DFT results

We ran r²SCAN on a neutral V vacancy (site 2 of 2) in V2NbMoTe8 (space group Pmm2) (24-atom cell, from the pure elements) (remark: doubtful: it includes the strain energy of another functional's geometry) and found that its ΔE<sub>f</sub> is 2.66 eV.
When the V<sub>Ge</sub><sup>×</sup> defect in LaKGeS<sub>4</sub> (space group P2<sub>1</sub>, #4) (28-atom cell, from the pure elements) is calculated with PBEsol+D3(BJ) (remark: doubtful: it includes the strain energy of another functional's geometry), the ΔE<sub>f</sub> is 3.63 eV.